First-principles data

transition-state theory on optB88-vdW//r2SCAN+rVV10 (no better than guessing on published processes) run on bare Mo(110) versus amorphous SiO2 with 4.1 OH per nm², initial uptake of tricarbonyl(trimethylenemethane)ruthenium after the inhibitor aniline (100 Pa; a layer with a one-molecule gap in each cell wherever it stays), precursor at 10 Pa (remark: r2SCAN+rVV10 missed its lab check on sticking probabilities; first steps on ideal surfaces, not a film's selectivity; one patch of a glass that a learned potential made; the limits are for a further step that takes 1 s or no time; the reference surface relaxed to a lower form; the slab has a lower form; this approach missed its lab check on selectivity; uptake on Mo(110) may be too high) finished: lower limit of log10 of the uptake-rate ratio Mo(110)/SiO2 at 250 °C = 4.7, lower limit of log10 of the uptake-rate ratio Mo(110)/SiO2 at 350 °C = 4.8, upper limit of log10 of the uptake rate on Mo(110) over that on SiO2 at 250 °C = 6.9, upper limit of log10 of the uptake rate on Mo(110) over that on SiO2 at 350 °C = 8.7